* Cu2MoRu [No. 123], in the unit cell of Ti2MoRu: r²SCAN density of states within about 0.2 eV of the Fermi level 0.999 states/eV per atom, mean Fermi velocity 3.453 10⁵ m/s, Drude plasma energy (mean over directions) 5.321 eV, Drude plasma energy (in the basal plane) 5.638 eV, Drude plasma energy (along c) 4.622 eV, resistivity times mean free path, ρλ (mean over directions) 7.582 10⁻¹⁶ Ω m²
* YAu [No. 221], in the unit cell of YCu: r²SCAN density of states within about 0.2 eV of the Fermi level 0.503 states/eV per atom, mean Fermi velocity 7.105 10⁵ m/s
* LaIrSi3 [No. 107]: GGA-PBE density of states within about 0.2 eV of the Fermi level 0.327 states/eV per atom
* LuNi2Sn [No. 225], in the unit cell of LiNi2Sn: DFT-LDA density of states within about 0.2 eV of the Fermi level 0.550 states/eV per atom, mean Fermi velocity 3.914 10⁵ m/s, largest spin moment on one atom 0.000 μB
* α-Sn, ε_biax = +4.5% in the (001) plane, all other strains zero: GGA-PBEsol density of states within about 0.2 eV of the Fermi level 0.124 states/eV per atom, energy relative to the unstrained cell 33.88 meV/atom, mean in-plane stress, positive in tension 3.329 GPa
* full-Heusler HfNi2Sn [No. 225]: DFT-LDA density of states within about 0.2 eV of the Fermi level 0.499 states/eV per atom, mean Fermi velocity 4.104 10⁵ m/s
* TiAgAl2 [No. 156]: PW91 density of states within about 0.2 eV of the Fermi level 0.918 states/eV per atom, mean Fermi velocity 2.374 10⁵ m/s
* CsCl-type ScAg: PBE+SOC density of states within about 0.2 eV of the Fermi level 0.838 states/eV per atom, mean Fermi velocity 4.378 10⁵ m/s
* LaTe [No. 194]: r²SCAN density of states within about 0.2 eV of the Fermi level 0.697 states/eV per atom
* AuAl2 [No. 225], in the unit cell of AuIn2: GGA-PBEsol density of states within about 0.2 eV of the Fermi level 0.377 states/eV per atom, mean Fermi velocity 9.947 10⁵ m/s
* Hf2Cd [No. 139]: DFT-LDA density of states within about 0.2 eV of the Fermi level 0.686 states/eV per atom, mean Fermi velocity 3.716 10⁵ m/s
* NbP [No. 63]: GGA-PBEsol density of states within about 0.2 eV of the Fermi level 0.548 states/eV per atom, mean Fermi velocity 4.210 10⁵ m/s, Drude plasma energy (mean over directions) 4.556 eV, resistivity times mean free path, ρλ (mean over directions) 11.97 10⁻¹⁶ Ω m²